According to PBEsol, ZrPd<sub>5</sub>Ag<sub>2</sub> (#139) has a density of states within about 0.2 eV of the Fermi energy of 0.329 states/eV per atom.
At the revTPSS level, BaPtSi<sub>3</sub> (#107) shows a density of states within about 0.2 eV of the Fermi energy of 0.334 states/eV per atom.
According to HSE12s, Hf<sub>2</sub>SnS<sub>4</sub>Te<sub>2</sub> (#156) has a density of states within about 0.2 eV of the Fermi energy of 0.133 states/eV per atom.
According to LDA, FeTlAl (I4mm) has a density of states within about 0.2 eV of the Fermi energy of 0.722 states/eV per atom, an average band velocity magnitude at E<sub>F</sub> of 1.952 10⁵ m/s and a maximum site-projected spin moment of 0.000 μB.
According to PBEsol, WCo<sub>2</sub>Zn (#123) (-2.4% biaxial strain in the (001) plane) has a density of states within about 0.2 eV of the Fermi energy of 0.776 states/eV per atom, an average band velocity magnitude at E<sub>F</sub> of 3.726 10⁵ m/s and a mean in-plane stress (negative in compression) of -7.917 GPa.
At the r2SCAN level, TiAgCu<sub>2</sub> (#25) shows a density of states within about 0.2 eV of the Fermi energy of 0.468 states/eV per atom.
According to optB88-vdW, NiAs-type AlAs (#194) has a density of states within about 0.2 eV of the Fermi energy of 0.205 states/eV per atom and an average band velocity magnitude at E<sub>F</sub> of 6.607 10⁵ m/s.
According to r2SCAN, Sr<sub>6</sub>In<sub>2</sub>O (#225) (-0.5% uniaxial strain along [111]) has a density of states within about 0.2 eV of the Fermi energy of 1.124 states/eV per atom, an E<sub>strain</sub> of 0.135 meV per atom and a uniaxial stress σ (positive in tension) of -0.266 GPa.
According to MS-B86bl, CaRuFeP<sub>2</sub> (#119) (on the lattice of SrRuFeP2) has a density of states within about 0.2 eV of the Fermi energy of 0.489 states/eV per atom.
According to AM05, Al<sub>3</sub>Ni<sub>4</sub> (#139) has a density of states within about 0.2 eV of the Fermi energy of 0.607 states/eV per atom.
According to PBEsol, CsFe<sub>2</sub>Sb<sub>2</sub> (#139) has a density of states within about 0.2 eV of the Fermi energy of 0.524 states/eV per atom, a spin polarisation in the vicinity of the Fermi level of 33.09 %, an elastic stiffness coefficient c<sub>11</sub> of 44.79 GPa, an elastic stiffness coefficient c<sub>12</sub> of 58.54 GPa, an elastic stiffness coefficient c<sub>13</sub> of 37.82 GPa and an elastic stiffness coefficient c<sub>33</sub> of 65.89 GPa.
At the HSE06 level, La<sub>3</sub>Pt<sub>2</sub>N<sub>3</sub>P<sub>2</sub> (#139) (on the lattice of La3Ni2N3P2) shows a density of states within about 0.2 eV of the Fermi energy of 0.220 states/eV per atom.